Computed values

Within SevenNet-0 (machine-learned potential), intermetallic VMo7 (P4/mmm, tetragonal) is found to have a volume per atom of 15.6 Å3/atom.